DFT results

crystal, functional, log10 of the direct electron Auger coefficient Cn [cm⁶/s]
Ga3InAs4 (ε = +1.8%), "golden rule with model ε(q) on k·p from HSE with spin-orbit coupling, exact exchange interpolated by composition", -30.12